Simulation summary

MnFe4SiB2 [I4/mcm] was studied in r²SCAN, where its log-log slope of magnetic moment versus volume equals 1.07 and its bulk modulus equals 206 GPa.
Within r2SCAN+U, RhFeSr2O6 [No. 225] is found to have a log-log slope of magnetic moment versus volume of 0.02 and a bulk modulus of 171 GPa.